DFT results

CCSD(T)//ωB97X-D3(BJ) gives the gas-phase DEA reaction Te(CF3)Cl + e⁻ → Te(CF3)⁻ + Cl (remark: not checked against measurements) a thermodynamic energy threshold E_thr at 0 K of -0.11 eV.
CCSD(T)//ωB97X-D3(BJ) predicts that the fragmentation of an isolated TiCl(NH2)3 molecule into TiCl(NH2)2⁻ and NH2 upon electron attachment (remark: not checked against measurements; a large triples correction; a ground state's spin is unsure) has a thermodynamic energy threshold E_thr at 0 K of 3.25 eV.
PBE0-D3(BJ)//ωB97X-D3(BJ) gives the gas-phase dissociative electron attachment e⁻ + RuOF2 → RuF2 + O⁻ (remark: not checked against measurements) a thermodynamic energy threshold E_thr at 0 K of 2.55 eV.
ωB97M-V//ωB97X-D3(BJ) predicts that the gas-phase ion-pair formation e⁻ + SnMe3I → SnMe3⁺ + I⁻ + e⁻ (remark: not checked against measurements) has a thermodynamic energy threshold E_thr at 0 K of 6.37 eV.
ωB97M-V//ωB97X-D3(BJ) predicts that the gas-phase dissociative ionization e⁻ + Ge(OH)(hfac) → Ge(OH) + hfac⁺ (rearranged) + 2 e⁻ (hfac: hexafluoroacetylacetonato) (remark: not checked against measurements) has a thermodynamic energy threshold E_thr at 0 K of 14.19 eV.
B2GP-PLYP-D3(BJ)//ωB97X-D3(BJ) gives the gas-phase dissociative ionization e⁻ + MeOH → CH2OH⁺ + H + 2 e⁻ (parent molecule: methanol) (remark: this method's mean absolute error is over its lab check's limit) a thermodynamic energy threshold E_thr at 0 K of 11.50 eV.
PBE0-D3(BJ)//ωB97X-D3(BJ) predicts that the gas-phase ion-pair formation e⁻ + Si(NMe2)(OMe)2 → Si(OMe)2⁺ + NMe2⁻ + e⁻ (remark: not checked against measurements) has a thermodynamic energy threshold E_thr at 0 K of 9.99 eV.
ωB97M-V//ωB97X-D3(BJ) predicts that the dissociative attachment process e + OCH3 → O⁻ + CH3 in the gas phase (parent molecule: methoxy radical) (remark: not checked against measurements) has a thermodynamic energy threshold E_thr at 0 K of 2.47 eV.
PBE0-D3(BJ)//ωB97X-D3(BJ) predicts that the gas-phase dissociative ionization e⁻ + TiCpMe → TiCp⁺ + CH3 + 2 e⁻ (remark: not checked against measurements) has a thermodynamic energy threshold E_thr at 0 K of 8.41 eV.
r2SCAN-D4//ωB97X-D3(BJ) predicts that the gas-phase ion-pair formation e⁻ + GeBr3I → GeBr3⁺ + I⁻ + e⁻ (remark: not checked against measurements) has a thermodynamic energy threshold E_thr at 0 K of 7.51 eV.
CCSD(T)//ωB97X-D3(BJ) predicts that the gas-phase electron-impact dissociative ionization e + SiFClI → SiClI⁺ + F + 2e (remark: not checked against measurements) has a thermodynamic energy threshold E_thr at 0 K of 13.76 eV.
ωB97M-V//ωB97X-D3(BJ) predicts that the dissociative attachment process e + POCl → Cl⁻ + PO in the gas phase (remark: not checked against measurements) has a thermodynamic energy threshold E_thr at 0 K of 0.24 eV.
B2GP-PLYP-D3(BJ)//ωB97X-D3(BJ) predicts that the gas-phase dissociative ionization e⁻ + Si(NCO)4 → Si(NCO)3 + NCO⁺ + 2 e⁻ (remark: not checked against measurements) has a thermodynamic energy threshold E_thr at 0 K of 17.14 eV.
r2SCAN-D4//ωB97X-D3(BJ) predicts that the gas-phase dissociative ionization e⁻ + Htriaz → triaz⁺ + H + 2 e⁻ (parent molecule: 1,3-diisopropyltriazene, triaz: the neutral radical of the 1,3-diisopropyltriazenido ligand) has a thermodynamic energy threshold E_thr at 0 K of 10.02 eV.
ωB97M-V//ωB97X-D3(BJ) gives the gas-phase dissociative ionization e⁻ + styrene → Ph + C2H3⁺ + 2 e⁻ a thermodynamic energy threshold E_thr at 0 K of 13.40 eV.
B2GP-PLYP-D3(BJ)//ωB97X-D3(BJ) gives the gas-phase dissociative ionization e⁻ + CH2=CF → CF + CH2⁺ + 2 e⁻ (parent molecule: 1-fluorovinyl radical) (remark: not checked against measurements) a thermodynamic energy threshold E_thr at 0 K of 15.56 eV.